Q: What does r2SCAN give for substitutional Ag in Ge (experimental lattice constants, q = +1) (remark: the ground state's spin is unsure)?
A: The Bader charge on a single Ge atom at 2.4 Å from the defect centre is -0.01 e, the Ge Bader charge (mean of 3 atoms, 2.5 Å from defect centre) is 0.07 e, the Ge Bader charge (mean of 9 atoms, 4.0 Å from defect centre) is 0.01 e, the Ge Bader charge (mean of 2 atoms, 4.1 Å from defect centre) is 0.00 e and the Bader charge on a single Ge atom at 4.7 Å from the defect centre is 0.00 e.